DFT results

Crystal & System & Method & Remark & Titanium 2p3/2 electron binding energy below the Fermi level after calibration against a single experimental peak [eV] \\
\hline
clean (001) face of TiSi2 in the C54 structure & surface Ti atom (bonded to 7 Si, and to O of the adsorbate; level with the adsorbate-free surface's top heavy atom; one of 2 alike) beside reacted H2O2 (split into OH (on Ti) and OH (on Si and Ti)), coverage 0.64 per nm² & r2SCAN ΔSCF on r2SCAN+rVV10 geometries & its lab check passed, but had no case like this; the thin slab distorts; the surface is metastable, as it has a lower form; its calibration, in a metal, may not carry over; other products may be lower & 454.05 \\
TiN(111) with a full NH adlayer extending the nitrogen sublattice & surface Ti atom (bonded to 6 N; 3.5 Å below the surface's top heavy atom; one of 12 alike) & RPBE ΔSCF on r2SCAN+rVV10 geometries & its lab check passed, but had no case like this; an idealized termination; its calibration, in a metal, may not carry over & 454.74 \\